| Crystal | Space group | Case | Theory | Remark | P-As bond distance at the defect in the 64-site cell with one k-point [Å] | net μ<sub>spin</sub> [Bohr magnetons] |
|---|---|---|---|---|---|---|
| zinc-blende CdTe | F-43m | As on Te's site next to P on Te's site, charge +2, C1 symmetry | r2SCAN meta-GGA | the defect has a further local mode, which wasn't calculated | 2.334 | 0 |